Simulation summary

## amorphous HfO2 with 6.7×10¹⁴ OH/cm², reaction C3H3N2* + H* → imidazole at a full inhibitor layer of imidazole (bound by imidazole + OH* → C3H3N2* + H2O; 3.3 per nm²), A = 1.19 nm² per cell
transition-state theory on optB88-vdW//r2SCAN+rVV10 results
remark: r2SCAN+rVV10 missed its lab check on layers' densities and losses; one patch of a glass that a learned potential made
log10[k₊ (s⁻¹)] for the forward reaction at 250 °C: 12.3